Computed values

crystal optics for second-harmonic generation (r²SCAN's bands, shifted to HSE06's gap) run on LiBrO₃·H₂O (space group P1), wavelength: 532 finished: birefringence at a wavelength of 532 nm = 0.122, min. phase-matched λ2ω = 258 nm
crystal optics for second-harmonic generation (r²SCAN's bands, shifted to HSE06's gap) run on Li₂MgZrF₈ (space group I4̄), wavelength: 532 finished: birefringence at a wavelength of 532 nm = 0.012, min. phase-matched λ2ω = 431 nm